crystal, system, method, remark, O 1s XPS binding energy shift vs. the mean over O atoms in the defect-free film [eV]
amorphous phase of In-Ga-Zn-O with 1:3:2 cation stoichiometry, "O atom (neighbours Ga at 1.83 Å (which has 4 O), Ga at 1.87 Å (4 O), Zn at 1.97 Å (4 O); 2.55 Å from the defect) at an O vacancy holding one H (charge +1; as H on metal; the missing O was bonded to 3 Ga and 1 Zn; nearest metals Ga at 1.8 Å, Ga at 2.2 Å, Ga at 2.3 Å, Zn at 2.3 Å and Ga at 2.9 Å)", LAK ΔSCF on r2SCAN geometries, "not checked against measurements; a learned potential made the glass; without the cell's charged background, about 0.2 eV higher per unit of positive charge", 0.43